Computed values

* In4B4P2Sb5As (Fmm2): DFT (LDA) (remark: doubtful: it includes the strain energy of another functional's geometry) energy relative to the composition-weighted average of In2B2PSb3 and In2B2PAs3 in their P-4m2 forms 0.020 meV per atom
* In4B4P2SbAs5 (I-42m, no. 121): DFT-HSE06 (remark: doubtful: it includes the strain energy of another functional's geometry) energy relative to the composition-weighted average of In2B2PSb3 and In2B2PAs3 in their P-4m2 forms -6.861 meV per atom